Computed values

When Te on O's site in wurtzite ZnO in P63mc (net spin 1 μB at charge +1 and 0 μB at charge 0) is calculated with DFT-HSE06 (remark: such barriers missed their lab check, and real ones can be far lower), the classical capture barrier from the configuration-coordinate curves (electron capture at charge +1) is 0.44 eV, the Marcus capture barrier (electron capture at charge +1) is 0.46 eV and the Marcus capture barrier (hole capture at charge 0) is 0.03 eV.

When S incorporated on the O sublattice in ordered Hf0.5Zr0.5O2 in Pc, #7 (O position, neighbour shell 2 Hf + 1 Zr averaging 2.11 Å, spin moment 1 μB at q = +3, 0 μB at q = +2, metastable at q = +2) is calculated with HISS (remark: one charge is never the lowest (negative U); the carrier changes its orbital on the way; the host also self-traps holes; from an extrapolated curve; such barriers missed their lab check, and real ones can be far lower), the classical capture barrier from the configuration-coordinate curves (hole capture at charge +2) is 0.00 eV.